First-principles data

Within LAK, La2Ir4GeSi3 (P-4m2) ((001) in-plane biaxial strain of -2.4%) (remark: doubtful) is found to have a mean density of states in a window of roughly ±0.2 eV centred on EF of 0.530 states/eV per atom. Ni7Cu3 (C2/m) was studied in LDA, where its mean density of states in a window of roughly ±0.2 eV centred on EF equals 1.296 states/eV per atom, its spin polarization around the Fermi energy equals -55.98 % and its maximum spin magnetic moment on a single atom equals 0.444 Bohr magnetons. Ti2Ta2N3 (I4/mmm) (keeping the Ti2W2N3 lattice) was studied in PBEsol, where its mean density of states in a window of roughly ±0.2 eV centred on EF equals 0.467 states/eV per atom. Within r²SCAN, Hf4Ru5In (P4/mmm) is found to have a mean density of states in a window of roughly ±0.2 eV centred on EF of 0.211 states/eV per atom, an isotropic shear modulus μ (Hill approximation) of 104.1 GPa, a polycrystalline Young's modulus (Hill) of 266.7 GPa, a second-order elastic constant C11 of 382.6 GPa, a second-order elastic constant C12 of 120.2 GPa and a second-order elastic constant C13 of 115.0 GPa. Within TM, Ti2CoNiSi2 (R3m) (remark: doubtful: the average over energy may be far from the value at the Fermi level itself, and can even change the other way) is found to have a mean density of states in a window of roughly ±0.2 eV centred on EF of 0.664 states/eV per atom. Within PBEsol, FePtPd3Ir3 (Pmm2) (keeping the FePtPd3Ni3 lattice) is found to have a mean density of states in a window of roughly ±0.2 eV centred on EF of 0.979 states/eV per atom, a spin polarization around the Fermi energy of -3.26 % and a maximum spin magnetic moment on a single atom of 2.631 Bohr magnetons. Zr2ZnN (Cmcm) was studied in HSE06, where its mean density of states in a window of roughly ±0.2 eV centred on EF equals 0.359 states/eV per atom. Within r²SCAN, Ba2CuOsO6 (I4/m) is found to have a mean density of states in a window of roughly ±0.2 eV centred on EF of 0.687 states/eV per atom, a spin polarization around the Fermi energy of 68.18 % and a maximum spin magnetic moment on a single atom of 0.984 Bohr magnetons. Mg2Pt4B (Cmmm) (-2% biaxial strain in the (001) plane) was studied in r²SCAN, where its mean density of states in a window of roughly ±0.2 eV centred on EF equals 0.281 states/eV per atom, its strain energy equals 14.51 meV/atom and its average in-plane stress (σxx + σyy)/2 (tensile > 0) equals -8.129 GPa. Within WC, LaMo2SiGeC (P4mm) is found to have a mean density of states in a window of roughly ±0.2 eV centred on EF of 0.497 states/eV per atom. Sc6In2N (Fm-3m) was studied in HSE12, where its mean density of states in a window of roughly ±0.2 eV centred on EF equals 0.670 states/eV per atom. Within HSE06, Sc4RuCo2Zn (R-3m) is found to have a mean density of states in a window of roughly ±0.2 eV centred on EF of 0.414 states/eV per atom. Within TM, Co4NiPd3 (R-3m) is found to have a mean density of states in a window of roughly ±0.2 eV centred on EF of 1.046 states/eV per atom, a spin polarization around the Fermi energy of -73.03 % and a maximum spin magnetic moment on a single atom of 1.904 Bohr magnetons. MgSc3S (Cmmm) was studied in BEEF-vdW, where its mean density of states in a window of roughly ±0.2 eV centred on EF equals 0.736 states/eV per atom. SrMg2Au2Si2 (R-3m) was studied in r²SCAN, where its mean density of states in a window of roughly ±0.2 eV centred on EF equals 0.197 states/eV per atom. CrCo7 (P4/mmm) ((001) in-plane biaxial strain of -3%) was studied in PBEsol (remark: doubtful), where its mean density of states in a window of roughly ±0.2 eV centred on EF equals 1.254 states/eV per atom, its spin polarization around the Fermi energy equals -42.84 %, its maximum spin magnetic moment on a single atom equals 1.554 Bohr magnetons, its strain energy equals 19.00 meV/atom and its average in-plane stress (σxx + σyy)/2 (tensile > 0) equals -10.13 GPa.